## conversion of [Zr(OH)₂(H₂O)₆]²⁺ to [Zr(C₇H₄O₃)(H₂O)₆]²⁺ in water with uptake of one C₇H₆O₃ and loss of 2 H₂O, ligand, in any protonation state: salicylate
ωB97M-V/SMD//B3LYP-D4 with no outer waters results
remark: not checked against measurements, and ωB97M-V/SMD's mean absolute error on binding constants is 9.3 log units
log10(Keq) at T = 25 °C: 4.6
standard reaction free energy ΔG° at 25 °C: -26.4 kJ/mol

## substitution step from [WO₂(C₂O₄)(OH)(H₂O)]⁻ to [WO₂(C₂HO₄)(C₂O₄)(H₂O)]⁻ in water (C₂H₂O₄ consumed, H₂O released), ligand, in any protonation state: oxalate
ωB97M-V/C-PCM//B3LYP-D4 with no outer waters results
remark: not checked against measurements, and ωB97M-V/SMD's mean absolute error on binding constants is 9.3 log units
log10(Keq) at T = 25 °C: -1.9

## aqueous equilibrium [Hf(OH)4(H2O)2] + C4H4O4 + H2O ⇌ [Hf(C4H2O4)(OH)2(H2O)5], ligand, in any protonation state: maleate
LC-ωPBE-D3(BJ)/SMD//B3LYP-D4 with no outer waters results
remark: not checked against measurements, and ωB97M-V/SMD's mean absolute error on binding constants is 9.3 log units
log10(Keq) at T = 25 °C: 2.0

## the aqueous equilibrium [Hf(OH)6]²⁻ + C6H5NO2 ⇌ [Hf(C6H4NO2)(OH)5]²⁻ + H2O, ligand, in any protonation state: picolinate
ωB97M-V/C-PCM//B3LYP-D4 with no outer waters results
remark: not checked against measurements, and ωB97M-V/SMD's mean absolute error on binding constants is 9.3 log units
log10(Keq) at T = 25 °C: 9.2

## the aqueous equilibrium [Sb(C2H3O2)(OH)2(H2O)] + C2H4O2 ⇌ [Sb(C2H3O2)2(OH)(H2O)] + H2O, ligand, in any protonation state: acetate
DLPNO-CCSD(T)/CBS//B3LYP-D4 plus ωB97M-V/SMD solvation with no outer waters results
remark: not checked against measurements, and ωB97M-V/SMD's mean absolute error on binding constants is 9.3 log units
log10(Keq) at T = 25 °C: -2.3

## ligand exchange [Ru(OH)₄(H₂O)₂] + C₂H₂O₄ → [RuO(C₂O₄)(H₂O)₃] + 2 H₂O in water, ligand, in any protonation state: oxalate
PBE0-D3(BJ)/SMD//B3LYP-D4 with no outer waters results
remark: not checked against measurements, and ωB97M-V/SMD's mean absolute error on binding constants is 9.3 log units
log10(Keq) at T = 25 °C: 14.6

## [Ge(H₂SiO₄)(OH)₄]2- + H₄SiO₄ = [Ge(H₃SiO₄)₂(OH)₄]2- (aqueous), ligand, in any protonation state: silicate
r2SCAN-D4/SMD//B3LYP-D4 with no outer waters results
remark: not checked against measurements, and ωB97M-V/SMD's mean absolute error on binding constants is 9.3 log units
log10(Keq) at T = 25 °C: 5.7

## conversion of [Zr(OH)₂(H₂O)₆]²⁺ to [Zr(C₂H₃O₃)(OH)(H₂O)₅]²⁺ in water with uptake of one C₂H₄O₃ and loss of 2 H₂O, ligand, in any protonation state: glycolate
DLPNO-CCSD(T)/CBS//B3LYP-D4 plus ωB97M-V/SMD solvation with no outer waters results
remark: not checked against measurements, and ωB97M-V/SMD's mean absolute error on binding constants is 9.3 log units
log10(Keq) at T = 25 °C: 6.1

## binding of C₆H₆O₂ to aqueous [Sb(OH)₆]⁻, giving [Sb(C₆H₄O₂)(OH)₄]⁻ with release of 2 H₂O, ligand, in any protonation state: catecholate
r2SCAN-D4/SMD//B3LYP-D4 with 12 explicit outer waters results
remark: not checked against measurements, and ωB97M-V/SMD's mean absolute error on binding constants is 2.5 log units
log10(Keq) at T = 25 °C: 4.5

## reaction [WO₃(C₆H₄O₂)(H₂O)]²⁻ + C₆H₆O₂ ⇌ [WO₂(C₆H₄O₂)₂]²⁻ + 2 H₂O in aqueous solution, ligand, in any protonation state: catecholate
ωB97M-V/SMD//B3LYP-D4 with no outer waters results
remark: not checked against measurements, and ωB97M-V/SMD's mean absolute error on binding constants is 9.3 log units
log10(Keq) at T = 25 °C: 7.8
standard reaction free energy ΔG° at 25 °C: -44.3 kJ/mol

## the aqueous equilibrium [AsO2(C2H3O2)(OH)]⁻ + C2H4O2 ⇌ [AsO(C2H3O2)2(OH)2]⁻, ligand, in any protonation state: acetate
PBE0-D3(BJ)/SMD//B3LYP-D4 with 12 explicit outer waters results
remark: not checked against measurements, and ωB97M-V/SMD's mean absolute error on binding constants is 2.5 log units; a species may have a lower form
log10(Keq) at T = 25 °C: -5.8

## 1:1 complex formation in water (ReO₃(OH)(H₂O) + H₃PO₄ ⇄ ReO₃(H₂PO₄)(H₂O)₂), ligand, in any protonation state: phosphate
LC-ωPBE-D3(BJ)/SMD//B3LYP-D4 with no outer waters results
remark: not checked against measurements, and ωB97M-V/SMD's mean absolute error on binding constants is 9.3 log units
log10(Keq) at T = 25 °C: -0.7

## ligand exchange [TaO(OH)₃(H₂O)₂] + C₆H₁₅NO₃ → [Ta(C₆H₁₂NO₃)(OH)₂] + 4 H₂O in water, ligand, in any protonation state: triethanolamine
DLPNO-CCSD(T)/CBS//B3LYP-D4 plus ωB97M-V/SMD solvation with no outer waters results
remark: not checked against measurements, and ωB97M-V/SMD's mean absolute error on binding constants is 9.3 log units
log10(Keq) at T = 25 °C: 14.0

## the aqueous equilibrium [WO(OH)3(H2O)2] + C3H4O4 ⇌ [WO(C3H2O4)(OH)(H2O)2] + 2 H2O, ligand, in any protonation state: malonate
ωB97M-V/SMD//B3LYP-D4 with 12 explicit outer waters results
remark: not checked against measurements, and ωB97M-V/SMD's mean absolute error on binding constants is 2.5 log units
log10(Keq) at T = 25 °C: 5.9
standard reaction free energy ΔG° at 25 °C: -33.4 kJ/mol

## ligand exchange [Ta(C₅H₇O₂)(OH)₄] + C₅H₈O₂ → [TaO(C₅H₇O₂)₂(OH)] + 2 H₂O in water, ligand, in any protonation state: acetylacetonate
r2SCAN-D4/SMD//B3LYP-D4 with 12 explicit outer waters results
remark: not checked against measurements, and ωB97M-V/SMD's mean absolute error on binding constants is 2.5 log units
log10(Keq) at T = 25 °C: 3.6

## aqueous-phase ligand exchange between [ReO₃(OH)(H₂O)] and C₂H₄O₂ yielding [ReO₃(C₂H₄O₂)(OH)] + H₂O, ligand, in any protonation state: acetate
PBE0-D3(BJ)/SMD//B3LYP-D4 with 12 explicit outer waters results
remark: not checked against measurements, and ωB97M-V/SMD's mean absolute error on binding constants is 2.5 log units; a species may have a lower form
log10(Keq) at T = 25 °C: -2.6

## aqueous-phase ligand exchange between [RuO(OH)₄] and H₃PO₄ yielding [RuO₂(H₂PO₄)(OH)(H₂O)] + H₂O, ligand, in any protonation state: phosphate
ωB97M-V/SMD//B3LYP-D4 with 12 explicit outer waters plus a DLPNO-CCSD(T) correction found without them results
remark: not checked against measurements, and ωB97M-V/SMD's mean absolute error on binding constants is 2.5 log units; a structure keeps a stray imaginary mode; a closed shell was kept, though an open one is lower
log10(Keq) at T = 25 °C: 5.7

## aqueous-phase ligand exchange between [WO(C₆H₄O₂)(C₆H₅O₂)(OH)] and C₆H₆O₂ yielding [WO(C₆H₄O₂)(C₆H₅O₂)₂] + H₂O, ligand, in any protonation state: catecholate
ωB97M-V/SMD//B3LYP-D4 with no outer waters results
remark: not checked against measurements, and ωB97M-V/SMD's mean absolute error on binding constants is 9.3 log units
log10(Keq) at T = 25 °C: -1.7
standard reaction free energy ΔG° at 25 °C: 9.7 kJ/mol

## aqueous-phase ligand exchange between [RuO(OH)₄] and C₂H₄O₂ yielding [RuO₂(C₂H₃O₂)(OH)(H₂O)] + H₂O, ligand, in any protonation state: acetate
LC-ωPBE-D3(BJ)/SMD//B3LYP-D4 with no outer waters results
remark: not checked against measurements, and ωB97M-V/SMD's mean absolute error on binding constants is 9.3 log units
log10(Keq) at T = 25 °C: -1.6

## [MoO₂(C₂O₄)₂]2- + C₂H₂O₄ = [MoO₂(C₂HO₄)₂(C₂O₄)]2- (aqueous), ligand, in any protonation state: oxalate
r2SCAN-D4/SMD//B3LYP-D4 with no outer waters results
remark: not checked against measurements, and ωB97M-V/SMD's mean absolute error on binding constants is 9.3 log units
log10(Keq) at T = 25 °C: -4.3

## aqueous-phase ligand exchange between [WO(OH)₃(H₂O)₂] and C₂H₄O₂ yielding [WO(C₂H₃O₂)(OH)₂(H₂O)₂] + H₂O, ligand, in any protonation state: acetate
ωB97M-V/SMD//B3LYP-D4 with 12 explicit outer waters results
remark: not checked against measurements, and ωB97M-V/SMD's mean absolute error on binding constants is 2.5 log units
log10(Keq) at T = 25 °C: 3.3
standard reaction free energy ΔG° at 25 °C: -19.1 kJ/mol

## aqueous-phase ligand exchange between [MoO(OH)₃(H₂O)] and C₅H₈O₂ yielding [MoO(C₅H₇O₂)(OH)₂(H₂O)] + H₂O, ligand, in any protonation state: acetylacetonate
r2SCAN-D4/SMD//B3LYP-D4 with no outer waters results
remark: not checked against measurements, and ωB97M-V/SMD's mean absolute error on binding constants is 9.3 log units
log10(Keq) at T = 25 °C: 7.1

## the aqueous equilibrium [TiO(H2O)5]²⁺ + C10H16N2O8 ⇌ [Ti(C10H14N2O8)(H2O)2]²⁺ + 4 H2O, ligand, in any protonation state: ethylenediaminetetraacetate
ωB97M-V/C-PCM//B3LYP-D4 with no outer waters results
remark: not checked against measurements, and ωB97M-V/SMD's mean absolute error on binding constants is 9.3 log units
log10(Keq) at T = 25 °C: 13.9

## conversion of [Hf(OH)₂(H₂O)₆]²⁺ to [Hf(C₆H₄NO₂)(OH)(H₂O)₅]²⁺ in water with uptake of one C₆H₅NO₂ and loss of 2 H₂O, ligand, in any protonation state: picolinate
LC-ωPBE-D3(BJ)/SMD//B3LYP-D4 with no outer waters results
remark: not checked against measurements, and ωB97M-V/SMD's mean absolute error on binding constants is 9.3 log units
log10(Keq) at T = 25 °C: 8.1